compound & space group & method & E$_{f}$ [eV per atom] \\
\hline
Al$_{5}$InSbAs$_{5}$ & No. 156 & DFT-PBEsol & -0.3 \\